DFT results

crystal  space group  system  theory  remark  formation enthalpy [eV]
TlGaO2  Ima2  neutral Ga interstitial, 32-atom cell, from the pure elements  r2SCAN  -  2.9
V₂Mo₂S₅Se₃  Pm, monoclinic  neutral v_V (next to 1 S and 5 Se), supercell size: 24 atoms, reference: pure elements  r²SCAN+rVV10  doubtful: it includes the strain energy of another functional's geometry  4.5
AgAuHf  P4/nmm, tetragonal  neutral V_Hf, supercell size: 24 atoms, reference: pure elements  PBEsol  -  3.2
V₂Mo₂S₅Te₃  P3m1, trigonal  neutral v_Te (site 1 of 3), supercell size: 36 atoms, reference: pure elements  MACE-MPA-0 (machine-learned potential)  doubtful: it includes the strain energy of another functional's geometry  1.4
SnGe₁₀Si  Cm, monoclinic  neutral V_Ge (site 4 of 10), supercell size: 36 atoms, reference: pure elements  HSE06  doubtful: it includes the strain energy of another functional's geometry  3.0
In7N2P2Sb3  R3m  neutral In vacancy (site 1 of 7), 42-atom cell, from the pure elements  PBEsol  -  -0.4
AgCsSe₄  P2₁2₁2₁, orthorhombic  neutral V_Se (next to 1 Ag and 1 Se), supercell size: 24 atoms, reference: pure elements  PBEsol  -  0.6
Zn₂CdMg₃S₆  Cm, monoclinic  neutral Zn_Mg (site 3 of 3), supercell size: 36 atoms, reference: pure elements  r2SCAN  -  1.4